{"compound": "antifluorite dilithium sulfide", "system": "(110) surface plane, d_slab = 4.0 Å", "method": "GGA-PBEsol", "electron affinity [eV]": 1.79}
{"compound": "MgCd3Te4", "space_group": "Cm", "system": "(010) surface plane, d_slab = 11.5 Å", "method": "GGA-PBEsol", "electron affinity [eV]": 3.76}
{"compound": "Rb2PdF6", "space_group": "Fm-3m", "system": "(111) surface plane, d_slab = 9.9 Å", "method": "GGA-PBEsol", "electron affinity [eV]": 4.55}
{"compound": "LuBiO4", "space_group": "C2/c", "system": "(010) surface plane, d_slab = 10.9 Å", "method": "r2SCAN+D4", "electron affinity [eV]": 6.15}
{"compound": "MgZrO3 (magnesium zirconium trioxide)", "space_group": "R-3", "system": "(11-20) surface plane, d_slab = 8.0 Å", "method": "r2SCAN+SOC", "electron affinity [eV]": 2.46}
{"compound": "SrScAgSSe2", "space_group": "Cmcm", "system": "(110) surface plane, d_slab = 11.5 Å", "method": "r2SCAN+D3(BJ)-ATM", "electron affinity [eV]": 3.43}
{"compound": "TlSbF6", "space_group": "C2/m", "system": "(100) surface, 11.4 Å film", "method": "HSE12s", "electron affinity [eV]": 3.78}
{"compound": "Na2PtSe2", "space_group": "Cmc21", "system": "(100) surface plane, d_slab = 7.4 Å", "method": "r2SCAN-L", "electron affinity [eV]": 3.24}
{"compound": "double perovskite Ca2NiWO6", "system": "(010) surface plane, d_slab = 8.3 Å", "method": "vdW-DF-cx", "electron affinity [eV]": 4.68}
{"compound": "Sr2PbSnO6", "space_group": "P21/c", "system": "(010) surface plane, d_slab = 8.8 Å", "method": "HSE", "electron affinity [eV]": 4.71}
{"compound": "TiS2", "space_group": "C2/m", "system": "sheet, 2 layers", "method": "r2SCAN+D3(BJ)", "electron affinity [eV]": 5.86}
{"compound": "W2MoS4Te2", "space_group": "Cm", "system": "sheet, 1 layer", "method": "DFT-LDA", "remark": "doubtful", "electron affinity [eV]": 3.56}
{"compound": "CsRbCaCl4", "system": "(100)-oriented slab, approximately 8 Å thick, with Cd on the outermost Ca sites", "method": "GGA-PBEsol", "electron affinity [eV]": 2.80}
{"compound": "RbNa4I5", "space_group": "C2/m", "system": "(100) surface plane, d_slab = 13.4 Å", "method": "HSE", "electron affinity [eV]": 2.35}
{"compound": "HgTlCl", "space_group": "P4/nmm", "system": "(100) surface plane, d_slab = 4.4 Å", "method": "HSE12", "electron affinity [eV]": 2.66}
{"compound": "SrAgCrTe3", "space_group": "P21/m", "system": "(010) surface plane, d_slab = 8.4 Å", "method": "GGA-PBEsol", "electron affinity [eV]": 4.19}